Calculated properties

| Formula | System | Theory | Remark | Zn 1s binding energy shift in the initial-state approximation, relative to the Zn mean in the pristine film [eV] | Initial-state Zn 1s core-level binding energy shift relative to the same atom in the defect-free structure [eV] |
|---|---|---|---|---|---|
| InGaZnO4 (amorphous, quench rate = 270 K/ps) | Zn atom (bonded to 4 O; 3.00 Å from the defect) at an O vacancy holding one H (charge -1; as H on metal; the missing O was bonded to 1 In, 1 Ga and 2 Zn; nearest metals Ga at 1.7 Å, Zn at 1.9 Å, In at 2.1 Å, Zn at 2.2 Å and Zn at 3.4 Å) | DFT-r2SCAN | not checked against measurements; a learned potential made the glass; metals trap two of the electrons, and in HSE06 such forms are almost never as stable as charge +1; without the cell's charged background, about 0.2 eV higher per unit of positive charge; with the core hole its sign may differ | -0.34 | -0.06 |
| indium zinc oxide (amorphous, 1 In per 3 Zn) | Zn atom (bonded to 5 O; 2.69 Å from the defect) at interstitial H (charge -1; as H on metal; nearest metals Zn at 1.6 Å, In at 1.9 Å, Zn at 2.7 Å, Zn at 3.0 Å and Zn at 3.1 Å) | DFT-r2SCAN | not checked against measurements; a learned potential made the glass; usually not the lowest form at this charge; without the cell's charged background, about 0.2 eV higher per unit of positive charge; with the core hole its sign may differ | -0.23 | -0.27 |
| amorphous Ga-Zn oxide (Ga:Zn = 1:5) | Zn atom (bonded to 4 O; 2.44 Å from the defect) at interstitial H (charge -1; as a hydroxyl; nearest metals Zn at 2.2 Å, Zn at 2.4 Å, Zn at 2.4 Å, Zn at 2.4 Å and Zn at 2.8 Å) | DFT-r2SCAN | not checked against measurements; a learned potential made the glass; it may ionize in a larger cell; metals trap two of the electrons, and in HSE06 such forms are almost never as stable as charge +1; includes a lasting rearrangement of the glass; without the cell's charged background, about 0.2 eV higher per unit of positive charge; with the core hole its sign may differ | -0.12 | 0.12 |
| indium zinc oxide (amorphous, 1 In per 5 Zn) | Zn atom (bonded to 4 O; 3.56 Å from the defect) at an O vacancy (charge +2; the missing O was bonded to 2 In and 2 Zn; nearest metals Zn at 2.0 Å, In at 2.4 Å, Zn at 2.6 Å, In at 2.9 Å and Zn at 3.3 Å) | DFT-r2SCAN | not checked against measurements; a learned potential made the glass; without the cell's charged background, about 0.2 eV higher per unit of positive charge; with the core hole its sign may differ | 0.24 | 0.06 |
| amorphous 1:1:4 indium-gallium-zinc oxide | Zn atom (bonded to 4 O; 3.87 Å from the defect) at an O vacancy holding one H (charge -1; as H on metal; the missing O was bonded to 1 In and 3 Zn; nearest metals Zn at 1.7 Å, Zn at 1.9 Å, Zn at 2.0 Å, In at 2.4 Å and Zn at 3.6 Å) | DFT-r2SCAN | not checked against measurements; a learned potential made the glass; it may ionize in a larger cell; metals trap two of the electrons, and in HSE06 such forms are almost never as stable as charge +1; includes a lasting rearrangement of the glass; without the cell's charged background, about 0.2 eV higher per unit of positive charge; with the core hole its sign may differ | 0.06 | -0.28 |
| gallium zinc oxide (amorphous, 1 Ga per 2 Zn) | Zn atom (bonded to 4 O; 2.39 Å from the defect) at interstitial H (charge -1; as a hydroxyl; nearest metals Zn at 2.3 Å, Zn at 2.4 Å, Zn at 2.4 Å, Zn at 2.7 Å and Ga at 2.9 Å) | DFT-r2SCAN | not checked against measurements; a learned potential made the glass; it may ionize in a larger cell; metals trap two of the electrons, and in HSE06 such forms are almost never as stable as charge +1; includes a lasting rearrangement of the glass; without the cell's charged background, about 0.2 eV higher per unit of positive charge; with the core hole its sign may differ | -0.01 | 0.55 |